Ag at the Σ5 (001) twist grain boundary in fcc Rh (Γ = 1/0.72 atoms/nm²) was studied in RPBE (remark: the same calculation in r2SCAN missed its lab check), where its solute binding energy at the most stable site relative to a substitutional site in bulk Rh, negative if bound equals -0.67 eV.

Within PBE0-D3(BJ), gaseous Zr(OMe)4(CO) is found to have a molecular dipole of 0.65 D, a highest occupied molecular orbital eigenvalue, ε<sub>HOMO</sub> of -7.44 eV, a calculated HOMO-LUMO separation of 6.59 eV, a zero-point vibrational energy of 449.1 kJ mol⁻¹, a S°(298 K) of 619 J/(mol K) and a harmonic wavenumber of the most intense infrared absorption of 1214 cm^-1.

The silicon–boron complex (Si<sub>i</sub>–B<sub>Si</sub>) in diamond cubic Si (#227) (charge 0, spin 1/2, about Cs symmetry, nucleus: Si with 1 B at 1.98 Å and 3 Si at 2.36 to 2.53 Å, part of the defect, 1.98 Å from the atom with the most spin) was studied in DD-PBE0 on HSE06 geometries (remark: this charge is never the stable one), where its Voronoi spin population of the atom equals 0.046 electrons.

Cu5 adsorbed on single-layer 1T-PtSe<sub>2</sub> (best structure from the search, no reaction with the substrate) was studied in DFT-PBEsol (remark: the same calculation in r2SCAN+rVV10 missed its lab check; the flat form isn't level), where its island binding energy per atom with respect to well-separated adatoms (> 0 if bound) equals 0.53 eV, its dissociation energy for loss of one atom as an isolated adatom equals 1.00 eV, its ΔE per atom relative to bulk metal equals 1.39 eV and its energy released per atom on forming the adsorbed cluster from free gas-phase atoms (positive if exothermic) equals 2.69 eV.